diamond cubic silicon in #227, substitutional Mg (MgSi) / DFT (r2SCAN) (remark: this charge state isn't settled) / local moment on the Mg atom (charge -1, in its PAW sphere): 0.03 μB
β-silicon nitride, Mg on the Si site (MgSi) / DFT (r2SCAN) (remark: the spin is unsure; this charge state isn't settled) / local moment on the Mg atom (charge 0, in its PAW sphere): -0.01 μB